Q: What does PET-OMat-S (machine-learned potential) give for PbGeSi₆ (Amm2)?
A: The bulk modulus B is 69 GPa.

Q: What does PET-OMat-S (machine-learned potential) give for MgPd₂Ga (P4/mmm)?
A: The atomic volume is 15 A^3/atom.